{"formula": "Mg2Be2ON2", "sg": "R-3m", "xc": "r2SCAN", "magnetic moment [Bohr magnetons per atom]": 0.00}